First-principles data

Within r²SCAN, boron at the Σ9 (114)[11̄0] symmetric tilt grain boundary in bcc tungsten (interstitial site of lowest energy, 1 impurity atom per 0.85 nm²) (remark: this method missed its lab check) is found to have an energy of the segregated solute minus that of the solute on an interstitial site in bulk W of -4.23 eV.